Calculated properties

With r²SCAN, we obtain for neutral Zr_Ca in Ca₂ZrPd₉ (P4/mmm) (supercell size: 24 atoms, reference: pure elements) a defect formation energy of -1.4 eV.
Calculations on a (100) slab of IrRhCo₂ (I-4m2) (3.6-Å-thick slab) with vdW-DF-cx yield a net spin moment of 1.2 μ_B/atom.
With r²SCAN, we obtain for neutral V_Mn in SrMnNiGe₂ (I-4m2) (25-atom host supercell) a density of states within about 0.4 eV of the Fermi energy of 0.487 states/eV per atom, a spin polarization near the Fermi level of 14.81 %, a total magnetization of the cell of 12.54 μ_B and a maximum site-projected spin moment of 3.619 μ_B.
With MACE-MPA-0 (machine-learned potential), we obtain for Sr₅N₂Se₂ (C2/m) a ΔEf of -1.1 eV/atom.